formula	space group	case	functional	remark	result
Zr3La4O12	No. 148	-	MACE-MPA-0 (machine-learned potential)	-	shear modulus (VRH average) 66.95 GPa; VRH Young's modulus 172.5 GPa; elastic constant C11 277.8 GPa; elastic constant C12 132.6 GPa; elastic constant C13 86.69 GPa; elastic constant C33 145.2 GPa
Li2HCl	R-3m	+2% uniaxial strain along [1-100]	PBE0@PBE	-	computed band gap 5.56 eV
HfZrGeO6	P3m1	-	CHGNet 0.3.0 (machine-learned potential)	without LO-TO splitting	highest optical phonon frequency at Γ 606 cm⁻¹
CsRb3Co2O4	P-1	-	PBE+U	-	largest atomic spin magnetic moment 2.500 μB